Calculated properties

crystal & space group & case & functional & remark & result \\
\hline
atomic I adsorbate/Rh(111) system & - & - & r2SCAN+rVV10//rev-vdW-DF2 & the same calculation in rev-vdW-DF2 missed its lab check on binding energies; the slab's lower magnetic state isn't used & harmonic free energy of adsorption at 10 Pa and 200 °C -2.60 eV; harmonic free energy of adsorption at 10 Pa and 300 °C -2.39 eV; harmonic free energy of adsorption at 10 Pa and 400 °C -2.19 eV \\
dried a-SiO2 with strained, exposed Si sites and 1.4 free OH/nm² & - & reaction O-H* + Ru(tmm)(CO)3 → O-Ru(CO)3(tmm·H)* (Ru(tmm)(CO)3 = tricarbonyl(trimethylenemethane)ruthenium) at a full inhibitor layer of aniline (bound by aniline → C6H6N* + H*; 1.4 per nm²), less one molecule per cell,, 1.45 nm² cell, gas at 10 Pa & transition-state theory on ωB97M-V//r2SCAN+rVV10 & not checked against measurements; one patch of a glass that a learned potential made; the product can fall back, so it assumes a further step that takes 1 s; the slab has a lower form; with estimated vibrations & log10 of the net rate per site in s⁻¹ at 150 °C, ignoring competing reactions -8.4; log10 of the net rate per site in s⁻¹ at 250 °C, ignoring competing reactions -7.0; log10 of the net rate per site in s⁻¹ at 350 °C, ignoring competing reactions -6.6 \\
polar orthorhombic (Pca21) ZrO2 with Ba on 3.12% of the cation sites and compensating vacancies on 1.56% of the O sites & - & (111) film at +1% biaxial strain, one quasi-random Zr31BaO63 cell & r2SCAN+rVV10 & not checked against measurements & mean static dielectric constant at fixed strain 26.3; κ along the surface normal of the film (static, fixed strain) 25.7; ε∞ (mean) 5.02; clamped static relative permittivity along a (long axis) 22.5; static relative permittivity εr along the b axis at constant strain 27.6; static dielectric constant parallel to the polarization axis c at constant strain 28.9 \\
rutile SnO2 & P42/mnm & Ag at the Sn position, with the pure elements as reservoirs & rev-vdW-DF2 with HSE06 band edges & not checked against measurements & E_form (EF at midgap) 6.68 eV; defect charge state q (EF at midgap) 0.00 e \\
Rh(111) under a methylated silica monolayer that faces it with 4 metal-bound oxygens per Si8O12 cell & - & a model of a low-k dielectric & r2SCAN+rVV10 & not checked against measurements; an idealized interface; one of the cells came out magnetic & energy gained as the hydroxylated monolayer bonds to the metal and releases H2 (positive if favorable) 0.246 J/m² \\
the reaction Ta(NH2)F2* → Ta(NH)F2* + H* on N-terminated ε-TaN(10-11) & - & - & r2SCAN+rVV10//rev-vdW-DF2 & this method puts whole depositions too far uphill & reaction energy for separately adsorbed reactants and products -1.08 eV \\
CN adsorbed on CH-precovered Ir(111) with 7.8 CH per nm² & - & 1.03 nm² cell & rev-vdW-DF2 & - & net QTAIM charge on the adsorbate -0.50 e; change in work function due to adsorption 0.97 eV; highest adsorbate normal-mode frequency (harmonic approximation) 2094 cm-1 \\
polar orthorhombic (Pca21) ZrO2 with Ti on 12.5% of the cation sites & - & (111) film at 0% biaxial strain, one quasi-random Zr28Ti4O64 cell, single domain, axis 1 the long one and 3 along the polarization as counted from fluorite & PBEsol & not checked against measurements & e33 piezoelectric coefficient -2.56 C/m2; e31 piezoelectric coefficient -3.77 C/m2; e32 piezoelectric coefficient -2.97 C/m2; e15 piezoelectric coefficient -0.56 C/m2; e24 piezoelectric coefficient 0.73 C/m2 \\
h-BN-like AlN with 8.33% Lu substitution on the cation sublattice, layers constrained to be planar & - & clamped to the wurtzite phase's (0001) plane at 0% biaxial strain, one quasi-random Al44Lu4N48 cell & PBEsol & not checked against measurements & total energy difference with respect to the wurtzite-phase film 362.0 meV per formula unit \\
elementary step HCl* → Cl* + H* on the Si-terminated (011) facet of PtSi (indexed in the cell with b < a < c) & - & - & harmonic transition-state theory on optB88-vdW//rev-vdW-DF2 & the same calculation in rev-vdW-DF2 missed its lab check on barriers & 200 °C forward rate constant, log10(k/s⁻¹) 10.3; 300 °C forward rate constant, log10(k/s⁻¹) 10.5; 400 °C forward rate constant, log10(k/s⁻¹) 10.6; log10(k_rev/s⁻¹) at 300 °C, per site at unit coverages -5.0; base-10 logarithm of the reactive sticking coefficient at 300 °C -1.2 \\
manganese-doped HfO2 in the polar Pca2_1 phase, Mn on 9.38% of cation sites with compensating V_O on 4.69% of O sites & - & stress-free, one quasi-random Hf29Mn3O61 cell & r²SCAN & not checked against measurements; the polar phase is strongly distorted; uncertain, as one strain is very soft & arithmetic mean of the Voigt and Reuss bulk moduli 192 GPa; GH 75 GPa \\
ordered Hf0.5Zr0.5O2 & Pc & Pd interstitial migration, an ordered alloy, path: the lowest for long-range travel along one line, charge +2 & r²SCAN & not checked against measurements & Em 2.02 eV \\
an extra Cu atom in amorphous Ti42Si8N50 & - & relaxed from the largest voids, mean over sites & r²SCAN & a learned potential made the glass & Bader charge of Cu at the transition state of the easiest hop 0.16 e; volume enclosed by the zero-flux surfaces around Cu at the lowest-barrier hop's saddle point 14.2 Å^3; magnetic moment of Cu at the saddle point of the lowest-barrier hop 0.0 μB; NN distance of Cu (saddle point, lowest-barrier hop) 1.95 Å \\
gaseous RuFCl2 & - & name: dichlorofluororuthenium & ωB97M-V//ωB97X-D3(BJ) & - & Ru 4d weight in the hole orbital created by vertical ionization 76 %; Cl 3p weight in the hole orbital created by vertical ionization 14 %; Ru 5s weight in the hole orbital created by vertical ionization 8 %; hole-orbital RMS radius (vertical ionisation) 1.3 Å \\
low-density amorphous structure of InGaZnO4 at 5.53 grams per cubic centimetre & - & O atom (bonded to 2 In and 1 Zn; 3.02 Å from the defect) at an O vacancy holding one H (charge -1; as H on metal; the missing O was bonded to 1 In, 1 Ga and 2 Zn; nearest metals Ga at 1.9 Å, Zn at 2.0 Å, In at 2.2 Å, Zn at 2.7 Å and Ga at 3.5 Å) & r²SCAN & not checked against measurements; a learned potential made the glass; it may ionize in a larger cell; metals trap two of the electrons, and in HSE06 such forms are almost never as stable as charge +1; without the cell's charged background, about 0.2 eV higher per unit of positive charge; with the core hole its sign may differ & O 1s XPS binding energy shift (initial-state approximation) referenced to the mean of all O sites in the defect-free film -0.17 eV; initial-state ΔBE(O 1s) vs. the same atom without the defect -0.25 eV \\
the gas-phase dissociative electron attachment e⁻ + SiH3(NEtMe) → SiH3⁻ + NEtMe & - & - & ωB97M-V//ωB97X-D3(BJ) & not checked against measurements & reaction threshold energy from thermochemistry at 0 K 2.36 eV \\
non-crystalline In-Ga oxide of metal composition In:Ga = 1:2 & - & O atom (bonded to 1 In and 2 Ga; 3.91 Å from the defect) at an O vacancy holding two H (charge +2; as one H on metal and a hydroxyl; the missing O was bonded to 4 Ga; nearest metals Ga at 1.8 Å, Ga at 2.0 Å, Ga at 2.2 Å, Ga at 2.2 Å and Ga at 3.3 Å) & HSE06 on r2SCAN geometries & such values missed their lab check; a learned potential made the glass & oxygen-17 quadrupolar coupling C_Q 5.19 MHz \\
O vacancy with 2 N in place of 2 O beside it near the interface of amorphous Al2O3 on amorphous InGaZnO4 & - & 0.4 Å into the amorphous Al2O3 from interface 2 & HSE06 & one site in one model; one charge is only metastable; the defect moves or rebonds away from this site; includes a wider rearrangement of the stack; this method missed its lab check & ε(+1/0) − E_VBM, a-InGaZnO4 2.68 eV \\
Σ11 (110) twist grain boundary in bcc W & - & - & r²SCAN & - & d_min(W-W) 2.61 Å \\
gas-phase reaction Zr(OEt)4 → ZrH(OEt)3 + MeCHO & - & - & r2SCAN-D4//PBE0-D3(BJ) & not checked against measurements & ΔH_298K for the reaction 231.1 kJ mol⁻¹ \\
first transition state in the aqueous cleavage of the Si-Si bond of SiH2(OH)-SiH2OH (a cluster model of silicon) by HF & - & 3 further explicit waters, etchant at 1 mol/L, associative path; at this point: Si-F forms & B3LYP-D4/C-PCM & - & r(Si–Si_leaving) 2.342 Å; abs(ν_imag) 132 cm-1; silicon–fluorine separation along the forming bond 2.103 Å; angle between the incoming and leaving groups at the reaction center 83 deg \\
non-crystalline In-Zn oxide of metal composition In:Zn = 1:1 & - & O atom (neighbours Zn at 1.91 Å (which has 4 O), Zn at 1.93 Å (3 O), In at 2.19 Å (5 O), In at 2.41 Å (6 O); 3.43 Å from the defect) at an O vacancy (charge +2; the missing O was bonded to 2 In and 1 Zn; nearest metals In at 2.0 Å, In at 2.1 Å, Zn at 2.8 Å, Zn at 3.3 Å and Zn at 3.5 Å) & r2SCAN ΔSCF & not checked against measurements; a learned potential made the glass; without the cell's charged background, about 0.2 eV higher per unit of positive charge & O 1s core-level binding energy shift relative to the O average in the defect-free film 0.44 eV \\
clean Si0.75Ge0.25(001)-2×1, strained to the lattice of Si (−1.0%) & - & reaction BH3(g) → BH2* + H* (dissociative adsorption; BH2 goes to the Ge atom and H to the Si atom) at the two atoms of one dimer (bare Si and bare Ge), 2.36 nm² cell & r2SCAN+rVV10 & one random arrangement of the alloy & ΔE_ZPE of the intrinsic activation barrier (adsorbed state → TS) -0.05 eV; ΔE_ZPE of the TS with respect to the separated reactants 0.06 eV; ZPE(adsorbed state before reaction) − ZPE(separated reactants) 0.11 eV \\
H interstitial near the amorphous HfO2/amorphous SiO2 interface & - & 3.8 Å into the amorphous HfO2 from interface 1, bonded to 1 O at charge +1, bonded to 3 Hf at charge -1 & r²SCAN & one site in one model; a metastable level in HSE06; the same calculation in HSE06 missed its lab check & ε(0/-1) − E_VBM, a-HfO2 1.15 eV \\